Computed values

With HSE06@PBE, we obtain for Sn3GeO8 (Cmmm) (+1% uniaxial strain along [010]) a calculated band gap of 2.63 eV.
With SevenNet-l3i5 (machine-learned potential), we obtain for AlAgCu2 (P2/m) (remark: without LO-TO splitting) a highest-frequency Γ mode without LO–TO splitting of 255 cm⁻¹.
With DFT-PBEsol, we obtain for Ag3 In3 Li2 (Cm) (remark: doubtful: the k-mesh, or the interpolation on it, may be too coarse) a density of states within about 0.2 eV of the Fermi energy of 0.296 states/eV per atom.
With DFT-PBEsol, we obtain for Ge1 Si5 (Imm2) (+2% uniaxial strain along [001]) (remark: without LO-TO splitting) a highest-frequency Γ mode without LO–TO splitting of 494 cm⁻¹.
With DFT-PBEsol, we obtain for ordered Mg0.5Zn0.5Te (P3m1) a min. optical phonon freq. at Γ (imag. as negative) of 36.78 cm⁻¹.
With DFT-PBE, we obtain for Co4 Er1 Si1 (P-6m2) a mass density of 8.743 g/cm³, a ⟨d_NN⟩ of 2.455 angstrom, an a of 5.031 angstrom, a c-axis lattice parameter of 3.735 angstrom and a mean bond length between the Er site and its 18 nearest neighbours of 3.057 angstrom.
With DFT-PBEsol, we obtain for bcc aluminium (remark: doubtful) an avg. Fermi velocity v_F of 16.39 10⁵ m/s.
Calculations on Co2 Gd1 Ge1 Sn1 (I4mm) with PET-OMat-S (machine-learned potential) yield a B_0 of 97 GPa.
Calculations on K1 O6 Sc1 Zr2 (Pmm2) (on the lattice of KScTi2O6) with DFT-PBE yield a calculated band gap of 3.48 eV.
Calculations on Ag1 Hf2 La1 O6 (P4/mmm) (at 8 GPa) with DFT-PBE yield an a of 4.005 angstrom, a c-axis lattice parameter of 8.231 angstrom, a mass density of 8.800 g/cm³, a ⟨d_NN⟩ of 2.177 angstrom and a mean bond length between the Hf site and its 6 nearest neighbours of 2.038 angstrom.
Calculations on W4S7Te (Cm) (+0.8% uniaxial strain along [100]) with HSE06@PBE yield a calculated E_g (direct) of 1.966 eV.
Calculations on ordered Cd0.25Zn0.75S0.25Se0.75 (R3m) (+2% uniaxial strain along [1-100], other dimensions held) with DFT (LDA) yield a harmonic mean of the directional hole effective masses of 0.236 m₀, a ΔE vs. the undeformed cell of 2.737 meV atom⁻¹ and an axial stress under uniaxial loading (tensile positive) of 2.181 GPa.
Calculations on ordered Ba0.5Sr0.5Al4 (Cmmm) (-1.6% uniaxial strain along [100]) with SevenNet-0 (machine-learned potential) (remark: without LO-TO splitting) yield a highest-frequency Γ mode without LO–TO splitting of 297 cm⁻¹.
With PET-OMAD-S (machine-learned potential), we obtain for ordered In0.5Al0.5As0.5P0.5 (Pmm2) (-2% uniaxial strain along [100]) a ΔE vs. the undeformed cell of 2.777 meV atom⁻¹ and an axial stress under uniaxial loading (tensile positive) of -1.847 GPa.
With DFT-PBEsol, we obtain for a sheet of CrTaTe4 a net magnetization of 0.43 μ_B/atom.
With DFT-PBE, we obtain for Mo1 O6 Re1 (P4mm) a min. optical phonon freq. at Γ (imag. as negative) of 57.03 cm⁻¹.
Calculations on C2 Nb1 Si1 (P-4m2) with PET-OMat-S (machine-learned potential) yield a formation energy per atom of 0.20 eV atom⁻¹.
With DFT (LDA), we obtain for rutile hafnium(IV) oxide (P42/mnm) (+3.6% biaxial strain in the (001) plane, other dimensions held) a ΔE vs. the undeformed cell of 45.00 meV atom⁻¹ and an average in-plane stress (tensile positive) of 15.32 GPa.
With PBE+D3(BJ), we obtain for SnMoS4 (P-6m2) a formation energy per atom of -0.52 eV atom⁻¹.
Calculations on scandium orthotantalate (P21/c) with GW (G0W0@PBE) yield a calculated E_g (direct) of 3.990 eV.
Calculations on a sheet of NbS2 with DFT-PBEsol (remark: doubtful) yield a density of states within about 0.2 eV of the Fermi energy of 0.592 states/eV per atom.
With MACE-MPA-0 (machine-learned potential), we obtain for Co4 Mn1 (R-3m) (remark: without LO-TO splitting) a highest-frequency Γ mode without LO–TO splitting of 204 cm⁻¹.
Calculations on Cu2GaAlO4 (Pnnm) (-4.5% biaxial strain in the (001) plane) with CHGNet 0.3.0 (machine-learned potential) yield a ΔE vs. the undeformed cell of 54.24 meV atom⁻¹ and an average in-plane stress (tensile positive) of -18.88 GPa.
Calculations on Ga2 N1 P1 (P-4m2) with DFT-PBE yield an a of 3.568 angstrom, a c-axis lattice parameter of 5.019 angstrom, a mass density of 4.794 g/cm³, a ⟨d_NN⟩ of 2.128 angstrom, a minimum distance from Ga to its nearest neighbors of 2.068 angstrom and a longest Ga–X distance (X = first-shell neighbor) of 2.307 angstrom.